DFT results

According to r²SCAN, Ca₃Ag₃SbAs₂ (P6̄2m) has an enthalpy of formation of -0.9 eV/atom.

According to r²SCAN, CaRhTeO₆ (P3̄1c) has an enthalpy of formation of -1.6 eV/atom.

According to r²SCAN+U, MgTi₂(PO₄)₃ (R3̄c) has an enthalpy of formation of -2.9 eV/atom.

At the r²SCAN level, Am₂PoO₂ (I4/mmm) shows an enthalpy of formation of -2.6 eV/atom.